DFT results

zinc-blende Si0.5Ge0.5, interstitial vanadium, chemically ordered alloy, total spin moment of 2 μ_B in the +1 charge state and 1 μ_B in the 0 charge state, with the +1 state in a metastable geometry by HISS (remark: a lower electronic state was found; the spin is unsure; such values missed their lab check) → FWHM at 0 K of the luminescence from hole capture by a centre of charge 0 0.12 eV